Simulation summary

With r2SCAN + Landauer transport, we obtain for the Σ29 (730)[001] symmetric tilt grain boundary in bcc Mo (remark: this method missed its lab check) a specific resistance of 1.11 fΩ m², a mean probability of electron backscattering at the interface of 57.6 % and a Landauer conductance per unit area of 0.5167 ×10¹⁵ S/m².
Calculations on CH adsorbed on Si/Ti-terminated C54-TiSi2(131) (axes a < b < c) with rev-vdW-DF2 yield a q_ads (Bader) of -1.83 e, a ΔΦ upon adsorption (1 adsorbate per 1.11 nm²) of -0.11 eV and a highest harmonic vibrational frequency of the adsorbate of 2982 1/cm.
Calculations on C at the Si position in alpha-quartz SiO₂ (charge -1, spin 1/2, about C1 symmetry, nucleus: O with 1 C at 1.36 Å and 1 Si at 1.63 Å, 1.36 Å from the atom with the most spin, the higher in isotropic coupling's size of 2 such) with r2SCAN on HSE06 geometries (remark: this charge is never the stable one; in a test radical the isotropic part was over 25% off the all-electron value) yield an isotropic ¹⁷O HFCC of -13.4 MHz and an axial component of the ¹⁷O hyperfine tensor, (A∥ − A_iso)/2 of -17.0 MHz.
With ωB97M-V//ωB97X-D3(BJ), we obtain for the gas-phase dissociation ZrF(NMe2)⁺ → Zr(NMe2)⁺ (rearranged) + F (remark: not checked against measurements) a dissociation energy at 0 K of 6.34 eV.
With transition-state theory on optB88-vdW//r2SCAN+rVV10 (no better than guessing on published processes), we obtain for the initial uptake of MoCl5 after the inhibitor 3-hexyne (100 Pa; a full layer wherever it stays) on bare Mo(110) versus amorphous Ta2O5 with 4.7 OH per nm² (precursor at 10 Pa) (remark: r2SCAN+rVV10 missed its lab check on sticking probabilities; first steps on ideal surfaces, not a film's selectivity; one patch of a glass that a learned potential made; the slab has a lower form; this approach missed its lab check on selectivity; uptake on Mo(110) is rough; uptake on Ta2O5 may be too high) a log10 of the ratio of the uptake rate on Mo(110) to that on Ta₂O₅ at 250 °C of -0.8.
Calculations on the reaction [C6H4N3]* + MoCl5 → Cl* + [C6H4N3]MoCl4 at a full inhibitor layer of benzotriazole (bound by benzotriazole + OH* → C6H4N3* + H2O; 3.6 per nm²), less one molecule per cell, on OH-terminated amorphous Al₂O₃ (7.2 OH nm⁻²) (10 Pa gas pressure, 1.11 nm² cell) with transition-state theory on rev-vdW-DF2//r2SCAN+rVV10 (remark: not checked against measurements; from a constrained structure, not a true saddle; one patch of a glass that a learned potential made; the slab has a lower form; the true top may be higher; with estimated vibrations) yield a log10 of the site-normalized net reaction rate in s⁻¹ at 250 °C, with competing channels neglected of -4.3, a log10 of the site-normalized net reaction rate in s⁻¹ at 400 °C, with competing channels neglected of -3.8 and a log10 of the site-normalized net reaction rate in s⁻¹ at 550 °C, with competing channels neglected of -3.4.
Calculations on a Hf-site vacancy in o-HfO₂ [Pca2₁] (charge -1, spin 1/2, about C1 symmetry, nucleus: Hf with 7 O at 2.06 to 2.39 Å, 3.23 Å from the atom with the most spin) with HSE06 (remark: the state is in doubt; the electron may be partly the host's own; the isotropic part lacks core polarization) yield an isotropic hyperfine coupling constant of ¹⁷⁷Hf of -5.01 MHz and a ¹⁷⁷Hf anisotropic hyperfine parameter b (A∥ = a + 2b) of -0.12 MHz.
Calculations on La,Ge-codoped polar orthorhombic (Pca2_1) ZrO₂ with La on 6.25% and Ge on 3.12% of the cation sites and compensating vacancies on 1.56% of the O sites (σ = 0, one Zr₂₉La₂GeO₆₃ SQS supercell, coherent polarization reversal with polar/spacer layer exchange) with r2SCAN+rVV10 (remark: includes an atom's hop to another site) yield an average relative displacement of anions and cations on polarization reversal of 0.458 Å and an anion effective charge Z_eff averaged over its displacement of -1.98 e.
With HSE06, we obtain for interstitial H in hexagonal La₂O₃ [P3̄m1] (lowest-energy state along the hop path) (remark: not checked against measurements) a lowest principal value of the force dipole tensor at defect charge q = -1, Fermi level at the top of the valence band (positive when it dilates the crystal) of 0.9 eV, a middle eigenvalue of the elastic dipole tensor, charge state -1, E_F at the valence band maximum (positive for lattice expansion) of 5.1 eV and a largest eigenvalue of the defect force-dipole tensor at charge -1, with the Fermi level at the valence band edge (positive when the defect expands the lattice) of 5.1 eV.
Calculations on gaseous InMe(SiH3) (name: methyl(silyl)indium) with binary-encounter-Bethe (BEB) theory on Hartree-Fock orbitals with an ωB97M-V threshold (remark: not checked against measurements) yield a maximum total electron ionization cross section σ_max of 12.1 Å² and an electron energy E_max at peak ionization cross section of 64 eV.
With PBE0-D3(BJ)//ωB97X-D3(BJ), we obtain for the gas-phase dissociative ionization e⁻ + HfCp2Cl → HfCp2⁺ + Cl + 2 e⁻ (remark: not checked against measurements) a thermochemical reaction threshold ΔE(0 K) of 10.67 eV.
With optB86b-vdW, we obtain for an antiparallel bilayer of SnS2 sliding from AbC AcB to AbC BaC stacking (at -2% biaxial strain, sites lettered from the bottom, anions in capitals) (remark: not checked against measurements) a strained lattice constant a (fixed at the isolated layer's value at this strain) of 3.596 Å, a change in the electrostatic potential discontinuity, top-side minus bottom-side vacuum of -20.7 mV, a reversible 2D polarisation P_⊥ (half the absolute change in perpendicular dipole moment per unit area) of 0.092 pC/m, a 2D stiffness coefficient C11 of a single layer of 85.3 N/m and a 2D stiffness coefficient C12 of a single layer of 22.1 N/m.
Calculations on an additional thallium atom in the amorphous SiO₂ matrix (charge state q = 0, lowest-energy site per supercell, averaged over supercells) with r²SCAN (remark: not checked against measurements; a learned potential made the glass) yield a dissolution energy relative to bulk Tl of 1.76 eV and a solution energy (atomic Tl reference) of -0.32 eV.
With rev-vdW-DF2, we obtain for gaseous Ir(hfac)(C2H4)2 (from the crystal with space group Pnma, 4 formula units per primitive cell, hypothetical packing copied from the Rh analogue) a magnitude of the molecular dipole of 1.85 D, an average length of the Ir–O bonds of 2.052 Å and an average length of the Ir–C bonds of 2.121 Å.
With PBEsol, we obtain for Au_2 cluster adsorbed on Rh(111) (most stable three-dimensional or standing geometry) a minimum Au–Au distance within the cluster of 2.49 Å, a shortest distance to a surface Rh atom of 2.65 Å, a cluster net charge from Bader analysis of -0.25 e, a net Hirshfeld spin moment of the cluster of 0.0 Bohr magnetons and a cluster adhesion energy referenced to the unrelaxed gas-phase cluster in its supported shape (positive means bound) of 2.74 eV.
With DLPNO-CCSD(T)/CBS//B3LYP-D4 plus ωB97M-V/SMD solvation, we obtain for the aqueous cleavage of the Si-F bond of SiH3-F by acid hydrolysis with H3O⁺ (3 further explicit waters, etchant at 1 mol/L, associative path) (remark: this method missed its lab check; probably too high, as the hydronium must stay beside the bond) a ΔG‡(25 °C, largest rise from reactants or any earlier minimum) of 79.7 kJ mol⁻¹ and a log10(k_Eyring/s⁻¹) per bond at 25 °C with 1 mol/L etchant of -1.2.
Calculations on the gas-phase ion-pair formation e⁻ + isoprene → CH3C(CH2)CHCH⁺ (rearranged) + H⁻ + e⁻ (parent molecule: 2-methyl-1,3-butadiene) with B2GP-PLYP-D3(BJ)//ωB97X-D3(BJ) (remark: not checked against measurements) yield a thermochemical reaction threshold ΔE(0 K) of 10.92 eV.
Calculations on layered hexagonal AlN alloyed with Y (16.7% of the cation sublattice), flat layers imposed (lattice-matched in plane to wurtzite (0001), biaxially strained by -1%, one SQS supercell (Al₄₀Y₈N₄₈)) with r2SCAN+rVV10 yield a volume per cation of 20.99 Å³, a c/a of 1.491 and an in-plane film stress, averaged over the two in-plane directions (tensile > 0) of -29.9 GPa.
With ωB97M(2)//PBE0-D3(BJ), we obtain for the gas-phase reaction Ga(acac)3 + H2O → Ga(OH)(acac)2 + Hacac (acac: acetylacetonato) (remark: not checked against measurements) a ΔH_rxn at 298 K of 63.8 kJ mol⁻¹.
Calculations on the third intermediate in the aqueous cleavage of the Si-O bond of Si(OSiH3)F2-OSiH3 (a cluster model of SiO2) by water (helped by acetic acid) (3 further explicit waters, etchant at 1 mol/L, associative path; at this point: adduct) with B3LYP-D4/C-PCM yield a Si–O distance to the leaving group of 1.909 Å.
Calculations on gaseous GaH(NH2)2 (name: diamidohydridogallium) with PBE0-D3(BJ)//ωB97X-D3(BJ) (remark: not checked against measurements) yield an adiabatic ionization energy of 8.75 eV.
Calculations on H bound to the N vacancy in TaN [P6̄2m] with r2SCAN+rVV10 on rescaled r2SCAN geometries (remark: not checked against measurements) yield a log10 of the vacancy concentration per host atom required to trap 50% of the H at 100 °C of -11.3, a log10 of the vacancy concentration per host atom required to trap 50% of the H at 400 °C of -6.7 and a log10 of the vacancy concentration per host atom required to trap 50% of the H at 800 °C of -4.5.
With r2SCAN+rVV10, we obtain for the reaction HfCl4 → HfCl3* + Cl* at a full inhibitor layer of (dimethylamino)dimethyl(octyl)silane (bound by SiMe2(nOct)(NMe2) → SiC12H28N* + ½ H2; 1.3 per nm²), less one molecule per cell, on bare Cu(111) (1.48 nm² cell) a QTAIM charge of the reacting Cu atom at the transition state of 0.12 e, a QTAIM charge of the reacting Hf atom at the transition state of 2.18 e and a QTAIM charge of the reacting Cl atom at the transition state of -0.60 e.
With ωB97M-V//ωB97X-D3(BJ), we obtain for loss of neutral CO from Mo(C₆H₆)(CO)⁻ to form Mo(C₆H₆)⁻ in the gas phase (remark: not checked against measurements) a dissociation energy at 0 K of 2.03 eV.
Calculations on the gas-phase ion-pair formation e⁻ + Hf(OMe)3(SMe) → Hf(OMe)2(SMe)⁺ + OCH3⁻ + e⁻ with ωB97M-V//ωB97X-D3(BJ) (remark: not checked against measurements) yield a thermochemical reaction threshold ΔE(0 K) of 9.76 eV.
With r²SCAN, we obtain for GaAs [F4̄3m] (stretched along [211], otherwise unconstrained) (remark: not checked against measurements) an engineering tensile strain at peak stress of 17.5 %.
Calculations on a pair of neutral Nb and Bi atoms in vacuum (lowest-energy state found, ratio of the interatomic potential to the unscreened nuclear repulsion) with scalar-relativistic r2SCAN (remark: not checked against measurements) yield a screening function χ at an internuclear separation of 0.9 Å of 0.00865 and a screening function χ at an internuclear separation of 1 Å of 0.00614.
With rev-vdW-DF2, we obtain for the reaction cyclo[CH(SiH3)CHCHCHCH]* → cyclo[CH(SiH2)CHCHCHCH]* + H* on Si-terminated CoSi2(111) (remark: not checked against measurements) a ΔE of reaction with adsorbates at infinite separation of -0.79 eV.
Calculations on the reaction Zr-O + H2 → Zr-H + H-O of one molecule with one Zr-O bond in ZrO₂ (amorphous) (representative scissile bond of 2.12 Å, attacked Zr center 7-fold coordinated by O, departing O 3-fold by Zr, angled 107° and 108° from that bond) with r2SCAN on r2SCAN+rVV10 geometries (remark: the same calculation in r2SCAN+rVV10 missed its lab check on reaction energies; a learned potential made the glass; other bonds change too; the search is unsure in glasses with a metal; the attacked bond doesn't fully break) yield an energy change on reaction, starting from the free gas and the gas-free glass (negative when favoured) of 1.70 eV.
Calculations on EtOH adsorbed on Ru(0001), with a full layer of H in fcc hollows (molecularly adsorbed at 0.99 per nm²) with r2SCAN+rVV10 yield a deformation energy of the surface of 0.01 eV, a ΔE_def of the adsorbate of 0.00 eV, an E_int between the deformed adsorbate and surface of -0.40 eV and a ΔE_c,nl on adsorption (nonlocal dispersion term) of -0.25 eV.
Calculations on gaseous Si(NMe2)3(OH) (name: tris(dimethylamino)(hydroxy)silane) with binary-encounter-Bethe (BEB) theory on Hartree-Fock orbitals with an ωB97M-V threshold (remark: not checked against measurements) yield an electron collisional ionisation rate coefficient in a Maxwellian plasma with kT_e = 2 eV of 7.2e-16 m³/s, an electron collisional ionisation rate coefficient in a Maxwellian plasma with kT_e = 3 eV of 5.1e-15 m³/s, an electron collisional ionisation rate coefficient in a Maxwellian plasma with kT_e = 5 eV of 3.2e-14 m³/s and an electron collisional ionisation rate coefficient in a Maxwellian plasma with kT_e = 10 eV of 1.7e-13 m³/s.
Calculations on an O atom (bonded to 1 In and 3 Zn; 2.60 Å from the defect) at an O vacancy holding one H (charge +1; as H on metal; the missing O was bonded to 1 In and 3 Zn; nearest metals Zn at 1.9 Å, In at 2.1 Å, Zn at 2.3 Å, Zn at 2.8 Å and Zn at 3.2 Å) in amorphous In-Zn-O with In:Zn = 1:3 with r²SCAN (remark: not checked against measurements; a learned potential made the glass; without the cell's charged background, about 0.2 eV higher per unit of positive charge; with the core hole its sign may differ) yield an initial-state contribution to the O 1s binding energy shift from the average over O atoms in the defect-free film of 0.48 eV and an initial-state contribution to the O 1s binding energy shift, referenced to the same atom with no defect present of 0.19 eV.